DFT results

## (CH$_{3}$)$_{3}$CNH$_{2}$* → CH$_{3}$C(CH$_{2}$)(CH$_{3}$)NH$_{2}$* + H* on Mo(110) precovered with 5.3 Br/nm², 1.12 nm² surface supercell
harmonic transition-state theory on r2SCAN+rVV10//rev-vdW-DF2 results
remark: the same calculation in rev-vdW-DF2 missed its lab check on clean surfaces' barriers; the layer rearranges into a higher form than its reference, and a lower one may exist; any barrier to entering the layer is left out; may be too fast, as any rise to the separated fragments isn't counted
log10 of the reactive sticking coefficient at 300 °C, neglecting site blocking by the layer: -2.1

## dissociation of adsorbed Si$_{2}$H$_{6}$ into adsorbed SiH$_{3}$SiH$_{2}$ and H on Cl-covered, Si-terminated tetragonal WSi$_{2}$(112) (8.0 Cl nm⁻²), 1.24 nm² surface supercell
harmonic transition-state theory on optB88-vdW//rev-vdW-DF2 results
remark: the same calculation in rev-vdW-DF2 missed its lab check on clean surfaces' barriers; the layer has a lower arrangement that the search missed; the saddle has no imaginary mode on a rigid slab; the surface itself rearranges; may include a further rebuilding of the surface; any barrier to entering the layer is left out
log10 of the reactive sticking coefficient at 300 °C, neglecting site blocking by the layer: -8.9

## CH$_{3}$CH$_{2}$I* → C$_{2}$H$_{5}$* + I* on Rh(111) precovered with 9.9 F/nm², 1.01 nm² surface supercell
harmonic transition-state theory on RPBE//rev-vdW-DF2 results
remark: any barrier to entering the layer is left out
log10 of the reactive sticking coefficient at 300 °C, neglecting site blocking by the layer: -5.2

## reaction Ir(MeCp)(chd)* → Ir(MeCp)* + chd* on Ir(211) precovered with 5.5 H per nm², 1.82 nm² cell, chd: 1,3-cyclohexadiene
harmonic transition-state theory on r2SCAN+rVV10//rev-vdW-DF2 results
remark: the same calculation in rev-vdW-DF2 missed its lab check on clean surfaces' barriers; may be too fast, as any rise to the separated fragments isn't counted
log10 of the reactive sticking coefficient at 300 °C, neglecting site blocking by the layer: 0.0

## reaction Ru(cymene)(chd)* → Ru(cymene)* + chd* on Ru(10-15) precovered with 0.6 cymene per nm², 1.69 nm² cell, chd: 1,3-cyclohexadiene, cymene: p-cymene
harmonic transition-state theory on optB88-vdW//rev-vdW-DF2 results
remark: the same calculation in rev-vdW-DF2 missed its lab check on clean surfaces' barriers; the barrier may be far too high, as the path may not begin at the reactant's lowest pose; the layer rearranges into a higher form than its reference, and a lower one may exist; close to its periodic image, so may depend on the cell's size; the search may have missed a lower arrangement of the layer; may be too fast, as any rise to the separated fragments isn't counted
log10 of the reactive sticking coefficient at 300 °C, neglecting site blocking by the layer: 0.0

## dissociation of adsorbed MoO$_{2}$Cl$_{2}$ into adsorbed MoOCl$_{2}$ and O on H-covered, Si-terminated tetragonal MoSi$_{2}$(112) (7.3 H nm⁻²), 1.24 nm² surface supercell
harmonic transition-state theory on RPBE//rev-vdW-DF2 results
remark: the surface itself rearranges; the layer rearranges into a higher form than its reference, and a lower one may exist; may be too fast, as any rise to the separated fragments isn't counted
log10 of the reactive sticking coefficient at 300 °C, neglecting site blocking by the layer: -3.3

## Nb(CH$_{3}$)$_{3}$Cl$_{2}$* → Nb(CH$_{2}$)(CH$_{3}$)$_{2}$Cl$_{2}$* + H* on Si-terminated NbSi$_{2}$(10$\bar{1}$2) with 9.8 H nm⁻² preadsorbed, 1.53 nm² surface supercell
harmonic transition-state theory on rev-vdW-DF2 results
remark: this method missed its lab check on clean surfaces' barriers; the surface itself rearranges; the layer rearranges into a higher form than its reference, and a lower one may exist; may be too fast, as any rise to the separated fragments isn't counted
log10 of the reactive sticking coefficient at 300 °C, neglecting site blocking by the layer: -3.7